Crystal; Space group; Method; Remark; Formation energy [eV/atom]
orthorhombic YWN3; No. 40; r2SCAN+SOC; doubtful: it includes the strain energy of another functional's geometry; -1.18
tetragonal Zr2NbBi; No. 123; AM05; doubtful: it includes the strain energy of another functional's geometry; -0.20